Computed values

| Crystal | Symmetry | Method | Result |
|---|---|---|---|
| K₂NpHfO₆ | Fm-3m | r²SCAN | Np–O nearest-neighbor distance 2.07 Å; Hf–O nearest-neighbor distance 2.08 Å; K–O nearest-neighbor distance 2.94 Å |
| Ca₂LaInSe₄ | P2/m | r2SCAN+rVV10 | Ca–Se nearest-neighbor distance 2.94 Å; La–Se nearest-neighbor distance 3.00 Å; In–Se nearest-neighbor distance 3.11 Å |
| BaAgTeCl | P4/nmm | r2SCAN+rVV10 | Ag–Te nearest-neighbor distance 2.91 Å; Ba–Cl nearest-neighbor distance 3.07 Å |
| PbLa2Cl8 | C2/m | r2SCAN+rVV10 | La–Cl nearest-neighbor distance 2.83 Å; Pb–Cl nearest-neighbor distance 2.91 Å |
| NaSc₃Cl₈ | R-3m | r2SCAN+rVV10 | Sc–Cl nearest-neighbor distance 2.54 Å; Na–Cl nearest-neighbor distance 2.66 Å |
| BaGa₂PaBr₈ | P2/m | r2SCAN+rVV10 | Pa–Br nearest-neighbor distance 2.75 Å; Ga–Br nearest-neighbor distance 2.87 Å; Ba–Br nearest-neighbor distance 3.16 Å |
| PbFeBrCl₄ | P-1 | r2SCAN+U+rVV10 | Fe–Cl nearest-neighbor distance 2.18 Å; Pb–Br nearest-neighbor distance 2.85 Å |
| Ni₃SnSe₄ | C2 | r²SCAN | Ni–Se nearest-neighbor distance 2.32 Å; Sn–Se nearest-neighbor distance 2.63 Å |
| Fr₂AgFeF₆ | Fm-3m | r2SCAN+U | Fe–F nearest-neighbor distance 1.96 Å; Ag–F nearest-neighbor distance 2.51 Å; Fr–F nearest-neighbor distance 3.18 Å |
| Fe₂Co₃Ge | P-3m1 | r²SCAN | Fe–Co nearest-neighbor distance 2.44 Å; Co–Ge nearest-neighbor distance 2.47 Å |
| CdGa₂Br₂Cl₂ | C2/m | r2SCAN+rVV10 | Cd–Cl nearest-neighbor distance 2.66 Å; Cd–Br nearest-neighbor distance 2.76 Å; Ga–Cl nearest-neighbor distance 2.77 Å |
| Ba₄CuIr₂O₉ | P1 | r²SCAN | Ir–O nearest-neighbor distance 1.94 Å; Cu–O nearest-neighbor distance 1.99 Å; Ba–O nearest-neighbor distance 2.53 Å |